Simulation summary

SrCaNi8Sn4 (#97), (110) biaxial strain, ε = +2.4%; PET-OMat-S (machine-learned potential); atomic volume 17 A^3/atom
MnCoC2 (#38), P = 6 GPa; r2SCAN meta-GGA; Θ_D (elastic) 572.5 K